First-principles data

W5Al in Cmmm by r2SCAN → shear modulus of elasticity 120 GPa, Young's modulus E 313 GPa
sodium beryllium arsenide NaBeAs in P6<sub>3</sub>/mmc, hexagonal by r2SCAN+rVV10 → volumetric mass density 3.21 g/cm^3, E<sub>compound</sub> − E<sub>competing</sub> phases -115 meV per atom, cohesive energy per atom 3.22 eV/atom; vs expt.: density 3.16 g/cm³ (Ni2In type, directly measured density)
Mn-Fe-Al compound Mn<sub>2</sub>FeAl<sub>4</sub> in C2/m, monoclinic by r2SCAN → TDDFT reflectance at 58.4 nm 6.5 %, TDDFT reflectance at 30.4 nm 0.21 %, absorption length at 58.4 nm (TDDFT) 26.7 nm, absorption length at 30.4 nm (TDDFT) 45.9 nm
Ti3GaC2 in P63/mmc, (10-10) surface by r2SCAN → surface energy per unit area 2.10 J m⁻²
perovskite DyMnO<sub>3</sub> by r2SCAN+U (remark: 4f levels left out) → theoretical band gap 0.53 eV
Ba2CaCu2HgO6 in P4/mmm by r2SCAN → volumetric mass density 6.40 g/cm^3, E<sub>compound</sub> − E<sub>competing</sub> phases 0 meV per atom, cohesive energy per atom 4.50 eV/atom
antifluorite Mg<sub>2</sub>Sn in Fm-3m, cubic by r2SCAN (remark: without spin-orbit coupling) → theoretical band gap 0.20 eV; vs expt.: band gap 0.36 eV (indirect)
monoclinic Ga<sub>2</sub>Se<sub>3</sub> by optB86b-vdW → volumetric mass density 5.00 g/cm^3, E<sub>compound</sub> − E<sub>competing</sub> phases -21 meV per atom
langasite-type Sr<sub>3</sub>Al<sub>3</sub>NbSi<sub>2</sub>O<sub>14</sub>, (12-31) facet by r2SCAN → surface energy per unit area 1.43 J m⁻²
Li-Sr-In compound LiSrIn<sub>4</sub> in Cmcm, orthorhombic, (010) facet by r2SCAN → work function φ 3.36 eV
O3-type NaCrS<sub>2</sub> by r2SCAN → bulk modulus B 66 GPa
SrZnMn(PO4)2 in P-1 by r2SCAN+U → cell volume per atom 12.2 Å^3/atom
lead tin oxide PbSnO<sub>4</sub> in I-4, tetragonal, (110) facet by r2SCAN (remark: perhaps lowered by a distortion) → surface energy per unit area 0.31 J m⁻²
calcite-type CdCO<sub>3</sub> by r2SCAN → volumetric mass density 4.98 g/cm^3, E<sub>compound</sub> − E<sub>competing</sub> phases -186 meV per atom, cohesive energy per atom 4.95 eV/atom; vs expt.: density 5.0265 g/cm³ (otavite, X-ray)
copper zinc indium selenide CuZn<sub>2</sub>InSe<sub>4</sub> in I-42m, tetragonal by r2SCAN+rVV10 with independent particles and HSE06's gap → polarization-dependent absorption edge shift 0.10 eV, IPA optical dielectric constant 7.15, theoretical maximum solar cell efficiency for a film 500 nm thick 30.5 %, α(589 nm) 5.54 per μm
holmium indium telluride Ho<sub>2</sub>InTe in Fm-3m, cubic by r2SCAN+rVV10 → cell volume per atom 26.3 Å^3/atom
CuPO3F in P-1 by HSE06+D3 → enthalpy of formation -1.92 eV/atom
Fe<sub>6</sub>Ge<sub>2</sub>Si in P-62m, hexagonal by r2SCAN → cell volume per atom 12.2 Å^3/atom
Tb<sub>2</sub>SeS in I4<sub>1</sub>/amd, tetragonal by r2SCAN → volumetric mass density 7.87 g/cm^3, E<sub>compound</sub> − E<sub>competing</sub> phases 31 meV per atom, DOS at the Fermi level 0.42 per eV per atom
SiTeS in P21/c by r2SCAN+rVV10 → enthalpy of formation -0.39 eV/atom
Cu-Zn-Ga compound Cu<sub>4</sub>Zn<sub>3</sub>Ga<sub>2</sub> in P4/mmm, tetragonal by r2SCAN → resistivity ρ at 300 K 7.7 μΩ·cm
Mg7Ag2 in C2/m by r2SCAN → cell volume per atom 19.9 Å^3/atom
Ba3Ga3N5 in C2/c by PBE0 → theoretical E<sub>g</sub> (direct) 3.31 eV, theoretical band gap in the presence of spin-orbit coupling 3.26 eV, volumetric mass density 6.02 g/cm^3, E<sub>compound</sub> − E<sub>competing</sub> phases 8 meV per atom; vs expt.: density 6.004 g/cm³ (monoclinic, calculated from X-ray cell)
Cs2TeSe3 in P21/c, (10-2) surface by r2SCAN+rVV10 → surface energy per unit area 0.22 J m⁻²
gold antimonide AuSb in Fm-3m, cubic, (110) facet by r2SCAN+rVV10 → surface energy per unit area 0.85 J m⁻²
Ti-V-Pd compound Ti<sub>2</sub>VPd in P4/mmm, tetragonal, (110) facet by r2SCAN → work function φ 4.06 eV
Ag<sub>2</sub>TeS<sub>3</sub> in Cc, monoclinic by HSE06 → theoretical E<sub>g</sub> (direct) 2.27 eV
barium copper arsenide BaCu<sub>2</sub>As<sub>4</sub> in Fddd, orthorhombic, (013) facet by r2SCAN → work function φ 4.02 eV
zirconium vanadium oxide ZrVO<sub>4</sub> in P2/c, monoclinic by r2SCAN (remark: the magnetic order is undecided) → largest local moment 0.76 μ_B, J<sub>s</sub> 0.19 T, energy change from FM to the most stable non-FM ordering -1 meV per magnetic atom
barium yttrium indium oxide BaYInO<sub>4</sub> in Pca2<sub>1</sub>, orthorhombic by HSE06 → ion-clamped dielectric constant 3.85, lowest optical phonon frequency at Γ 60 cm⁻¹, wavenumber of the highest vibrational mode at the Brillouin zone center with TO–LO splitting 653 cm⁻¹
GaGeO<sub>3</sub> in P-31m, trigonal by r2SCAN → volumetric mass density 5.02 g/cm^3, E<sub>compound</sub> − E<sub>competing</sub> phases 59 meV per atom, cohesive energy per atom 4.85 eV/atom
huntite-type neodymium ferroborate by Boltzmann equation in r2SCAN+U (remark: without scattering by spins) → κ<sub>lat</sub> anisotropy ratio (max/min) at 300 K from BTE calculations using r2SCAN with a Hubbard U correction 1.16, lowest directional κ<sub>L</sub> at 300 K (r2SCAN+U, phonon BTE) 3.53 W m⁻¹ K⁻¹, average lattice thermal conductivity at 300 K (r2SCAN+U) 3.73 W m⁻¹ K⁻¹